orthorhombic OSnZr3 (#63) by Ziman's formula (on r²SCAN's electron-phonon coupling, with PBEsol's spin-orbit correction) → phonon-limited TCR at room temperature 0.372 % per K
orthorhombic CW2 (#60) by Ziman's formula (on r²SCAN's electron-phonon coupling, with PBEsol's spin-orbit correction) → phonon-limited TCR at room temperature 0.380 % per K
rhombohedral O12OsRe2W (#166), spin-orbit: if heavy by Ziman's formula (on r²SCAN's electron-phonon coupling, with PBEsol's spin-orbit correction) → phonon-limited TCR at room temperature 0.509 % per K
Hf2BeSi (Amm2), spin-orbit: if heavy by Ziman's formula (on r²SCAN's electron-phonon coupling, with PBEsol's spin-orbit correction) → phonon-limited TCR at room temperature 0.382 % per K
Ta4C3 (R3m) by Ziman's formula (on r²SCAN's electron-phonon coupling, with PBEsol's spin-orbit correction) → phonon-limited TCR at room temperature 0.421 % per K
PdPtBe2 (Fm-3m), spin-orbit: if heavy by Ziman's formula (on r²SCAN's electron-phonon coupling, with PBEsol's spin-orbit correction) → phonon-limited TCR at room temperature 0.407 % per K